First-principles data

At the transition-state theory on optB88-vdW//r2SCAN+rVV10 level, tricarbonyl(trimethylenemethane)ruthenium adsorbed on a full inhibitor layer of butyl(dimethylamino)dimethylsilane (bound by SiMe2(nBu)(NMe2) → SiC8H20N* + ½ H2; 1.9 per nm²) on bare Ru(0001) (1.57 nm² cell) (remark: not checked against measurements; it binds more strongly between the inhibitors; with estimated vibrations) shows a log10 of the molecular desorption rate constant in s⁻¹ at 150 °C of 11.3 and a log10 of the molecular desorption rate constant in s⁻¹ at 250 °C of 12.5. According to optB88-vdW//r2SCAN+rVV10, the reaction Ru(chd)(CO)2* + H2 → RuH(CO)2(chd·H)* (and then RuC8H10O2 leaves to the gas) on TiN(111), with a full layer of O in the places of the next N, and H on one O in three, carrying the product of Ru(chd)(CO)3 → Ru(chd)(CO)2* + CO (cell footprint 0.93 nm²) (remark: not checked against measurements; a higher saddle may lie on the way; an unconfirmed saddle) has a reaction barrier from the adsorbed state of 0.54 eV and a transition-state level, with the zero of energy at the separated reactants of 0.39 eV. At the transition-state theory on r2SCAN+rVV10 level, H2 adsorbed on amorphous SiO2 with 4.1 OH per nm², carrying the product of O-H* + Mo(MeCp)(CO)2(NO) → O-Mo(CO)2(NO)* + MeCpH (cell footprint 1.45 nm²) (remark: not checked against measurements; one patch of a glass that a learned potential made; the slab has a lower form) shows an Ea(molecular desorption, 250 °C) in the Arrhenius rate law of 0.20 eV, a log10(ν_des / s⁻¹) for desorption of the intact molecule at 250 °C of 14.9, a log10 of the molecular desorption rate constant in s⁻¹ at 150 °C of 12.5 and a log10 of the molecular desorption rate constant in s⁻¹ at 250 °C of 12.9. At the transition-state theory on rev-vdW-DF2//r2SCAN+rVV10 level, the reaction [C4H10O3Si]H* + HfCl4 → [C4H10O3Si]HfCl3* + HCl at a full inhibitor layer of butyltrihydroxysilane (bound by Si(nBu)(OH)3 + OH* → SiC4H11O3* + H2O; 4.2 per nm²) on amorphous HfO2 with 6.7 OH/nm² (cell footprint 1.19 nm², gas pressure set to 10 Pa) (remark: not checked against measurements; from a constrained structure, not a true saddle; one patch of a glass that a learned potential made; the products lie above the transition state; the reference layer relaxed to a lower form; with estimated vibrations) shows a log k (base 10, k in s⁻¹) for the surface reaction from the adsorbed state at 250 °C of 6.0 and a log10 of the reaction probability at 250 °C of -7.2. According to optB88-vdW//r2SCAN+rVV10, the reaction [C6H5FN]* + HfCl4 → Cl* + [C6H5FN]HfCl3 at a full inhibitor layer of FC6H4NH2 (bound by FC6H4NH2 → C6H5NF* + ½ H2; 5.4 per nm²), less one molecule per cell, on Cu(111) (clean surface) (cell footprint 1.48 nm²) (remark: not checked against measurements; a lower path may exist; from a constrained structure, not a true saddle; the top may be a constrained point on the way into the layer) has a transition-state level, with the zero of energy at the separated reactants of 0.99 eV. At the transition-state theory on r2SCAN+rVV10 level, the reaction MoO2Br2 → MoO2Br* + Br* at a full inhibitor layer of butanethiol (bound by BuSH → C4H9S* + ½ H2; 6.1 per nm²) on W(110) (clean surface) (cell footprint 1.48 nm², gas pressure set to 10 Pa) (remark: not checked against measurements; from a constrained structure, not a true saddle; the adsorbed precursor is ionized, so this holds only at about one per cell; the inhibitors move aside, over an unknown barrier; the top may be a constrained point on the way into the layer; with estimated vibrations) shows an Arrhenius activation energy for reaction from the adsorbed state (400 °C) of 2.69 eV, a log10 of the prefactor of the reaction from the adsorbed state in s⁻¹ at 400 °C of 12.2 and a log k (base 10, k in s⁻¹) for the surface reaction from the adsorbed state at 400 °C of -8.0.